Task: estimate the r2SCAN+rVV10 result for the removal of one surface atom as SiI4(g) on initially bare Si(100), with buckled dimers (p(2×2)), after adsorbing 10.2 I per nm² (1.18 nm² cell) (remark: not checked against measurements; a rebuilt layer, which a real surface needn't reach; an upper bound).
Answer: E<sub>rem</sub>, lowest value among the sites found, any ligands sourced from the surface 1.37 eV

Task: estimate the rev-vdW-DF2//r2SCAN+rVV10 result for the removal of one surface atom as SiF4(g) on α-quartz SiO2(0001) with 9.7 F per nm², after replacing 4.2 O per nm² by 2 F each (1.44 nm² cell) (remark: not checked against measurements; an upper bound).
Answer: E<sub>rem</sub>, lowest value among the sites found, any ligands sourced from the surface 1.50 eV

Task: estimate the r2SCAN+rVV10 result for the removal of one surface atom as GaCl(g) on GaAs(110) (initially clean) + 2.2 HCl(ads) per nm² (surface area of 1.35 nm² per cell) (remark: not checked against measurements; an upper bound).
Answer: E<sub>rem</sub>, lowest value among the sites found, any ligands sourced from the surface 3.02 eV

Q: What does r2SCAN+rVV10 give for the removal of one surface atom as Ag(g) on initially unpassivated silver (100) surface with fluorine adsorbed to an areal density of 0.8 atoms/nm² (surface area of 1.33 nm² per cell) (remark: not checked against measurements; an upper bound)?
A: The E<sub>rem</sub>, lowest value among the sites found, any ligands sourced from the surface is 3.61 eV.

Q: What does rev-vdW-DF2//r2SCAN+rVV10 give for the removal of one surface atom as H2O(g) on HF-treated Al<sub>2</sub>O<sub>3</sub>(1-102) (alpha phase, bare before treatment, 6.6 molecules adsorbed per nm²) (surface area of 1.22 nm² per cell) (remark: not checked against measurements; an upper bound)?
A: The E<sub>rem</sub>, lowest value among the sites found, any ligands sourced from the surface is 2.62 eV.

Q: What does HSE06//r2SCAN+rVV10 give for the removal of one surface atom as ZrF4(g) on restructured clean m-ZrO<sub>2</sub>(001) after substituting 2 F for each of 11.2 O atoms per nm² (surface area of 1.07 nm² per cell) (remark: not checked against measurements; a rebuilt layer, which a real surface needn't reach; an upper bound)?
A: The E<sub>rem</sub>, lowest value among the sites found, any ligands sourced from the surface is 4.64 eV.

Task: estimate the r2SCAN+rVV10 result for the removal of one surface atom as GeBr(g) on Ge(100)-(2×1), with one H on each dimer atom, after replacing 1.6 H per nm² by Br (1.28 nm² cell) (remark: not checked against measurements; an upper bound).
Answer: E<sub>rem</sub>, lowest value among the sites found, any ligands sourced from the surface 5.16 eV

Q: What does rev-vdW-DF2//r2SCAN+rVV10 give for the removal of one surface atom as AlCl3(g) on HCl-modified AlN(0001) (4.0 HCl adsorbed per nm², top Al initially 75% NH<sub>2</sub>-capped and 25% NH<sub>3</sub>-capped) (surface area of 1.00 nm² per cell) (remark: not checked against measurements; an upper bound; the polar slab has an unscreened field)?
A: The E<sub>rem</sub>, lowest value among the sites found, any ligands sourced from the surface is 6.99 eV.

Q: What does RPBE//r2SCAN+rVV10 give for the removal of one surface atom as Au(g) on initially bare Au(100), after adsorbing 8.9 H per nm² (1.34 nm² cell) (remark: not checked against measurements; an upper bound)?
A: The E<sub>rem</sub>, lowest value among the sites found, any ligands sourced from the surface is 2.68 eV.

Q: What does RPBE//r2SCAN+rVV10 give for the removal of one surface atom as CF4(g) on initially bare diamond(100), with symmetric dimers (2×1), after adsorbing 15.8 HF per nm² (surface area of 1.01 nm² per cell) (remark: not checked against measurements; an upper bound; r2SCAN+rVV10's magnetism here may be an artefact)?
A: The E<sub>rem</sub>, lowest value among the sites found, any ligands sourced from the surface is 4.12 eV.

Q: What does RPBE//r2SCAN+rVV10 give for the removal of one surface atom as Rh(g) on initially unpassivated rhodium (111) surface with chlorine adsorbed to an areal density of 1.3 atoms/nm² (surface area of 0.75 nm² per cell) (remark: not checked against measurements; an upper bound; its electronic state is in doubt; r2SCAN+rVV10's magnetism here may be an artefact)?
A: The E<sub>rem</sub>, lowest value among the sites found, any ligands sourced from the surface is 5.88 eV.

Task: estimate the rev-vdW-DF2//r2SCAN+rVV10 result for the removal of one surface atom as NH3(g) on β-Si<sub>3</sub>N<sub>4</sub>(10-10) terminated with 4.5 NH<sub>2</sub> and 4.5 NH per nm², at an adsorbed HF coverage of 1.5 per nm² (surface area of 1.32 nm² per cell) (remark: not checked against measurements; an upper bound).
Answer: E<sub>rem</sub>, lowest value among the sites found, any ligands sourced from the surface 0.46 eV

Q: What does rev-vdW-DF2//r2SCAN+rVV10 give for the removal of one surface atom as GaF3(g) on (010)-oriented β-Ga<sub>2</sub>O<sub>3</sub> with a hydroxylated surface (5.8 bridging and 5.8 terminal OH per nm²), treated with HF to an adsorbed density of 2.9 nm⁻² (surface area of 1.37 nm² per cell) (remark: not checked against measurements; an upper bound; the starting surface has a lower form)?
A: The E<sub>rem</sub>, lowest value among the sites found, any ligands sourced from the surface is 4.66 eV.

Task: estimate the RPBE//r2SCAN+rVV10 result for the removal of one surface atom as HfF4(g) on amorphous HfO<sub>2</sub> with F (rearranged, 5.0 HF adsorbed per nm²) (surface area of 1.20 nm² per cell) (remark: not checked against measurements; a rebuilt layer, which a real surface needn't reach; an upper bound; one patch of a glass that a learned potential made).
Answer: E<sub>rem</sub>, lowest value among the sites found, any ligands sourced from the surface 1.15 eV

Task: estimate the HSE06//r2SCAN+rVV10 result for the removal of one surface atom as H2O(g) on hexagonal La<sub>2</sub>O<sub>3</sub>(0001) with 5.8 HBr nm⁻² adsorbed on the initially clean surface (surface area of 1.20 nm² per cell) (remark: not checked against measurements; a rebuilt layer, which a real surface needn't reach; an upper bound).
Answer: E<sub>rem</sub>, lowest value among the sites found, any ligands sourced from the surface 0.70 eV

Q: What does RPBE//r2SCAN+rVV10 give for the removal of one surface atom as Ru(g) on initially unpassivated ruthenium (10-10) surface with bromine adsorbed to an areal density of 2.2 atoms/nm² (surface area of 0.92 nm² per cell) (remark: not checked against measurements; an upper bound; its electronic state is in doubt; r2SCAN+rVV10's magnetism here may be an artefact)?
A: The E<sub>rem</sub>, lowest value among the sites found, any ligands sourced from the surface is 7.13 eV.

Q: What does RPBE//r2SCAN+rVV10 give for the removal of one surface atom as SiI4(g) on initially adsorbate-free CoSi<sub>2</sub>(111) with an outermost Si-Co-Si trilayer, bearing 8.2 adsorbed I atoms per nm² (surface area of 1.10 nm² per cell) (remark: not checked against measurements; an upper bound)?
A: The E<sub>rem</sub>, lowest value among the sites found, any ligands sourced from the surface is -0.33 eV.

Task: estimate the RPBE//r2SCAN+rVV10 result for the removal of one surface atom as InBr2(g) on clean InP(110) surface after uptake of 16.3 Br atoms/nm² (surface area of 1.47 nm² per cell) (remark: not checked against measurements; a lower structure may exist; a rebuilt layer, which a real surface needn't reach; an upper bound).
Answer: E<sub>rem</sub>, lowest value among the sites found, any ligands sourced from the surface 1.00 eV

Q: What does rev-vdW-DF2//r2SCAN+rVV10 give for the removal of one surface atom as SiF4(g) on amorphous Si2N2O with 1.7 NH2, 3.4 OH and 3.4 NH per nm², after adsorbing 6.8 HF per nm² (1.18 nm² cell) (remark: not checked against measurements; a rebuilt layer, which a real surface needn't reach; an upper bound; one patch of a glass that a learned potential made; the starting surface has a lower form)?
A: The E<sub>rem</sub>, lowest value among the sites found, any ligands sourced from the surface is 1.92 eV.

Task: estimate the rev-vdW-DF2//r2SCAN+rVV10 result for the removal of one surface atom as H2O(g) on initially bare tetragonal SrTiO3(001), TiO2-ended, after adsorbing 5.0 HBr per nm² (1.21 nm² cell) (remark: not checked against measurements; a rebuilt layer, which a real surface needn't reach; an upper bound).
Answer: E<sub>rem</sub>, lowest value among the sites found, any ligands sourced from the surface 1.19 eV

Q: What does HSE06//r2SCAN+rVV10 give for the removal of one surface atom as TiF4(g) on rutile-phase TiO<sub>2</sub>(110), fluorinated and restructured, with terminal and bridging F, 2 F having replaced each of 3.5 O per nm² (surface area of 1.15 nm² per cell) (remark: not checked against measurements; a rebuilt layer, which a real surface needn't reach; an upper bound; sensitive to the slab's thickness)?
A: The E<sub>rem</sub>, lowest value among the sites found, any ligands sourced from the surface is 2.42 eV.

Task: estimate the rev-vdW-DF2//r2SCAN+rVV10 result for the removal of one surface atom as TaCl3(g) on initially unpassivated tantalum (110) surface with chlorine adsorbed to an areal density of 4.3 atoms/nm² (surface area of 0.92 nm² per cell) (remark: not checked against measurements; an upper bound).
Answer: E<sub>rem</sub>, lowest value among the sites found, any ligands sourced from the surface 9.12 eV

Task: estimate the RPBE//r2SCAN+rVV10 result for the removal of one surface atom as GeCl4(g) on pristine rutile GeO<sub>2</sub>(110) after adsorption of 5.6 HCl/nm² (surface area of 1.07 nm² per cell) (remark: not checked against measurements; an upper bound; sensitive to the slab's thickness).
Answer: E<sub>rem</sub>, lowest value among the sites found, any ligands sourced from the surface -1.00 eV

Q: What does rev-vdW-DF2//r2SCAN+rVV10 give for the removal of one surface atom as RuI(g) on clean RuAl(110) surface after uptake of 12.0 I atoms/nm² (surface area of 1.00 nm² per cell) (remark: not checked against measurements; a rebuilt layer, which a real surface needn't reach; an upper bound; r2SCAN+rVV10's magnetism here may be an artefact)?
A: The E<sub>rem</sub>, lowest value among the sites found, any ligands sourced from the surface is 5.35 eV.